Computed values

At the LAK on r2SCAN geometries level, a Ga atom (bonded to 5 O at 1.87 to 1.98 Å) in amorphous In-Ga oxide (In:Ga = 1:5) (defect-free, quenched sample 3) (remark: such values missed their lab check; a learned potential made the glass; the sign means little, as η is near 1) shows a C_Q (e²qQ/h) of ⁷¹Ga of 15.1 MHz.
At the r2SCAN ΔSCF on r2SCAN+rVV10 geometries level, an O atom (in C10H14IrO4; bonded to C and Ir; one of 3 alike) of the adsorbed product of the step O-H* + Ir(acac)3 → O-Ir(acac)2* + Hacac on hydroxylated monoclinic HfO₂(-111) surface (2.3 terminal OH/nm², 2.3 bridging OH/nm²) (θ = 0.76 nm⁻²) (remark: its lab check passed, but had no case like this; the product may have lower forms) shows an O 1s BE (vs. E_vac of the adsorbate-free surface, one-point calibration to experiment) of 537.25 eV, an O 1s CLS relative to the substrate component of 2.04 eV, an initial-state component of the O 1s binding energy shift with respect to the substrate line of 1.58 eV and a final-state component of the O 1s CLS (referenced to the substrate line) of 0.46 eV.